Simulation summary

| crystal | system | method | remark | E_KS − E_CBM for the occupied H level, q = -1 [eV] |
|---|---|---|---|---|
| interstitial H in non-crystalline Sn-Zn oxide of metal ratio Sn:Zn = 1:1 | mean over sites | HISS | a learned potential made the glass; leaves out levels buried in the valence band, so may be too shallow | -2.67 |